Computed values

r2SCAN run on cubic double perovskite strontium magnesium tungstate(110) surface finished: surface energy σ = 1.30 J m-2
r2SCAN run on pyroxene MnSrGe2O6(22-1) surface finished: surface energy σ = 0.90 J m-2
r2SCAN+rVV10 run on cubic PbTiO3 in Pm-3m, (211) surface finished: surface energy σ = 1.13 J m-2
r2SCAN run on AgMg4Sr(112) surface in Cmcm finished: surface energy σ = 0.65 J m-2
r2SCAN run on Pt8Pd(211) surface in I4/mmm finished: surface energy σ = 1.90 J m-2
r2SCAN run on W8Ti8AgTl7O40F8(110) surface in Cm finished: surface energy σ = 0.62 J m-2
r2SCAN+rVV10 run on MnTiAs(11-21) surface in P-62m finished: surface energy σ = 1.63 J m-2
r2SCAN run on Cu7Nb6(0001) surface in R-3m finished: surface energy σ = 2.10 J m-2
PBEsol run on La5Ge3(10-11) surface in P6_3/mcm finished: surface energy σ = 0.92 J m-2
r2SCAN run on FeMnZr(010) surface in Amm2 finished: surface energy σ = 2.20 J m-2
r2SCAN run on NdMg5Ni in Cmcm, (010) surface, no spin finished: surface energy σ = 0.98 J m-2
r2SCAN run on Ca10AlTi8NbSi10O50 in P-1, (100) surface (remark: perhaps lowered by a distortion) finished: surface energy σ = 1.09 J m-2